formula & symmetry & case & theory & remark & result \\
\hline
gallium arsenide & - & (O$_\text{As}$ + N$_\text{As}$) complex, charge +1, Cs symmetry, local vibrational mode: the highest of 6, mainly a stretch of Ga-N & RPBE at r²SCAN's lattice & - & harmonic mode frequency ω (64-site supercell, Brillouin zone sampled at one point) 493 cm^-1 \\
reaction Me-amd* → CH3CNCH3* + CH3N* on Al/Cu-terminated θ-CuAl2(101) & - & Me-amd: N,N'-dimethylacetamidinate & harmonic transition-state theory on r²SCAN+rVV10//rev-vdW-DF2 & the same calculation in rev-vdW-DF2 missed its lab check on barriers & log10 of the forward rate coefficient in s⁻¹ at 200 °C 1.5; log10 of the forward rate coefficient in s⁻¹ at 300 °C 3.5; log10 of the forward rate coefficient in s⁻¹ at 400 °C 4.8; lg(k$_{rev}$/s⁻¹) at 300 °C, site-normalised, unit coverages 0.8 \\
(2×2)-O/Ru(0001), 0.25 ML in hcp hollow sites & - & band of the C-C stretch of CH3 bonded to C (2 modes per cell) at the reacting site after the step ZnEt2 → ZnEt* + Et*, 1.0 nm² supercell & rev-vdW-DF2 & not checked against measurements; the product may have lower forms & surface-normal component of the infrared intensity per cell 0.9 km/mol \\
single Si atom on suspended single-layer h-BN containing a double vacancy & - & - & r²SCAN+rVV10 & barely checked against measurements; bonds of the sheet break open & deepest-site energy referenced to an adatom on the defect-free sheet -8.60 eV \\
amorphous In-Ga-Zn oxide (In:Ga:Zn = 2:1:3) & - & O atom (bonded to 1 In and 3 Zn; 2.78 Å from the defect) at interstitial H (charge +1; as a hydroxyl; nearest metals Zn at 2.2 Å, Zn at 2.4 Å, Zn at 2.4 Å, Zn at 2.5 Å and Zn at 3.2 Å) & LAK on r²SCAN geometries & such values missed their lab check; a learned potential made the glass; includes a lasting rearrangement of the glass; the sign means little, as η is near 1 & ¹⁷O C_Q -1.90 MHz \\
SiC & F-43m & interstitial N at the C core of the 90° Shockley partial, Burgers vector 1/6⟨112⟩, line along ⟨110⟩, glide plane (111), core structure: glide set, with the double-period reconstruction, one defect per 12.3 Å of line & DFT-r2SCAN & - & d$_{NN}$(N) at the dislocation core, q = 0 1.44 Å; Löwdin charge on N at the dislocation core in charge state 0 -0.72 e; Hirshfeld magnetic moment of N at the dislocation core in charge state 0 0.07 Bohr magnetons; lowest-energy site to core center distance (q = 0) 0.3 Å; ΔV/V (Voronoi) of its most favorable site in the clean core (q = 0) -0.6 % \\
tungsten carbide & P-6m2, No. 187 & Ca$_\text{W}$ defect & RPBE on r²SCAN geometries & not checked against measurements; may not be converged with the cell's size & solution energy of Ca relative to bulk Ca and bulk W 5.80 eV \\
a-InZnO (In:Zn = 1:1) & - & In atom (bonded to 5 O; 3.90 Å from the defect) at an O vacancy holding one H (charge +1; as H on metal; the missing O was bonded to 1 In and 3 Zn; nearest metals In at 1.8 Å, Zn at 2.1 Å, Zn at 2.3 Å, Zn at 3.1 Å and Zn at 3.3 Å) & DFT-r2SCAN & such values missed their lab check, which had only other elements; a learned potential made the glass; includes a lasting rearrangement of the glass; the sign means little, as η is near 1 & C_Q(¹¹⁵In) -292 MHz; EFG asymmetry parameter η 0.94 \\
a Ge dangling bond (backed by three Ge) with added F near the interface of GeO2 on Ge(001) (model 2) & - & 0.0 Å into the Ge from interface 2 & DFT-r2SCAN & one site in one model; the site was built around H, so may be tight; a lower structure may be missing; not checked against measurements & binding energy with respect to atomic F (positive = exothermic binding), q = 0 → 0 4.42 eV; E$_b$ vs. free F atom (E$_F$ = E$_V$ of Ge, positive if bound) 4.25 eV; fluorine binding energy referenced to the free atom for a Fermi level in the middle of the germanium band gap (positive when bound) 4.12 eV; BE relative to gas-phase atomic F (E$_C$ − E$_F$ = 0 in Ge, positive = favorable binding) 3.99 eV \\
all-amorphous Al$_2$O$_3$-on-In$_3$GaZn$_2$O$_8$ stack & - & Al atom (bonded to 4 O at 1.71 to 1.84 Å; 2.7 Å from the defect's centre; 0.2 Å into the amorphous In3GaZn2O8 from the interface) at an O vacancy (charge +2; 1.2 Å into the amorphous Al2O3 from the interface) in a stack & PBEsol ΔSCF on HSE06 geometries & atoms' shifts narrowly missed their lab check; one small model of the interface; includes a wider rearrangement of the stack; the frozen core made Al's shifts 12% off in test molecules; includes this model's interface dipole & Al 2p BE shift (reference: mean peak position inside the amorphous Al$_2$O$_3$, defect absent) -0.13 eV; initial-state contribution to the Al 2p core-level shift relative to the mean line position inside defect-free amorphous Al$_2$O$_3$ -0.01 eV; core-hole relaxation contribution to the Al 2p chemical shift vs. the defect-free a-Al$_2$O$_3$ interior average -0.12 eV \\
A-lanthanum oxide & - & (v$_\text{O}$ + Al$_\text{La}$) complex, Q = 0, O site with 4 nearest neighbours, C1 (near-Cs) symmetry & DFT-r2SCAN & - & mean separation of the defect's aluminum atom from 3 neighbouring oxygen atoms 1.850 Å; net integrated spin magnetization 0 Bohr magnetons \\
Au at the coincidence heterointerface formed by Ta-terminated trigonal Ta$_2$N(0001) and Cu(111) & - & 1 solute per 0.72 nm², 13:9 surface unit cell match, twist angle 13.9°, Ta$_2$N strain -1.2% and -1.2% & DFT-PBEsol & not checked against measurements; an idealized interface, with no sites tried inside the Ta2N & minimum segregation energy over all sites, relative to a substitutional site in bulk Cu (negative if bound) -0.17 eV \\